First-principles data

Formula  Space group  System  Method  Remark  Result  expt.
NaLiNb2O6  R3, rhombohedral  Zn at the Li position, substitution level 1/4  LDA+U  -  calculated widest gap near the Fermi level 2.520 eV; calculated gap between filled and empty levels 0.000 eV  -
kotoite-type Mg3B2O6  -  -  HSE06@PBE  -  calculated band gap 7.30 eV  -
iron diselenide  Pa-3, cubic  -  revPBE  doubtful  density of states within about 0.4 eV of the Fermi level 0.157 states/eV per atom  -
ZrTiInN  P-6m2, hexagonal  neutral antisite In on the Ti sublattice, 32-atom supercell  PBE  -  mean outward shift of the defect site's first shell of neighbours 0.106 Å; largest shift of a host atom 0.138 Å  -
Ga10AlInP10As2  P1, triclinic  Ge at the P position (site 9 of 10), substitution level 1/10  PBEsol  -  lattice constant a 7.707 Å; lattice constant b 7.929 Å; lattice constant c 10.40 Å; mean distance from the doped site to its 4 nearest neighbours 2.435 Å; change in volume per atom 1.003 %  -
6H-zinc monosulfide  P63mc, hexagonal  -  r2SCAN+D3(BJ)-ATM  -  calculated smallest direct gap 2.589 eV  band gap 3.84 eV (6H)
In2GaAlSb4  P-4m2, tetragonal  Si at the Ga position, substitution level 1/4  r²SCAN  doubtful  substitution energy 1.45 eV  -
Sc2ZnAl  Fm-3m, cubic  neutral antisite Zn on the Al sublattice, relative to the pure elements, supercell of 32 atoms  PET-MAD-S 1.6 (machine-learned potential)  -  formation energy 0.15 eV  -
ScAlN2  Pmmm  neutral Sc vacancy, under +1.6% of biaxial strain in the (100) plane ({110} on the underlying cubic axes), 64-atom cell  r2SCAN+D3(BJ)  doubtful  net spin moment of the cell 0.955 μB  -
zinc-blende SnC  F-43m  -  PBEsol  -  volume 15.9 Å³ per atom  -
CoCu  P-3m1, trigonal  -  LDA (VWN)  -  magnetic moment 0.77 μB per atom  -
In2GaAlO6  P-6m2, hexagonal  neutral In vacancy, 30-atom supercell  HSE06  -  calculated widest gap near the Fermi level 2.378 eV; calculated gap between filled and empty levels 0.000 eV; net spin moment of the cell 3 μB; largest spin moment on one atom 0.384 μB  -